## hydroxylated α-Al2O3(0001), with 15.3 bridging OH per nm², ordered monolayer of the aminosilane C10H17NSi (O-H* + R-SiMe2(NMe2) → O-SiMe2R* + HNMe2, R = phenyl), 2.56 molecules per nm², 2 per cell
rev-vdW-DF2 results
remark: not checked against measurements
energy of reaction per attached molecule starting from the unfunctionalised substrate and the gas (negative if downhill): -0.36 eV
grafting energy per unit area from the vapour onto the ungrafted surface (negative = favourable): -0.9 eV/nm²

## clean Co(0001), ordered monolayer of the phosphonic acid C11H25O4P (R-PO(OH)2 → RPO3H* + ½ H2, R = 11-hydroxyundecyl), 4.76 molecules per nm², 1 per cell
rev-vdW-DF2 results
remark: not checked against measurements
energy of reaction per attached molecule starting from the unfunctionalised substrate and the gas (negative if downhill): -2.66 eV
grafting energy per unit area from the vapour onto the ungrafted surface (negative = favourable): -12.6 eV/nm²
work function Φ of the uncoated substrate: 5.23 eV

## clean W(110), ordered monolayer of the phosphonic acid C8H19O3P (R-PO(OH)2 → RPO3H* + ½ H2, R = octyl), 4.72 molecules per nm², 1 per cell
r²SCAN+rVV10 on rev-vdW-DF2 geometries results
remark: not checked against measurements
energy of reaction per attached molecule starting from the unfunctionalised substrate and the gas (negative if downhill): -3.68 eV
work function Φ of the uncoated substrate: 5.02 eV

## bare Mo(110), ordered monolayer of the phosphonic acid C8H19O3P (R-PO(OH)2 → RPO3H* + ½ H2, R = octyl), 4.09 molecules per nm², 2 per cell
BEEF-vdW on rev-vdW-DF2 geometries results
remark: not checked against measurements
energy of reaction per attached molecule starting from the unfunctionalised substrate and the gas (negative if downhill): -2.72 eV
work function Φ of the uncoated substrate: 4.80 eV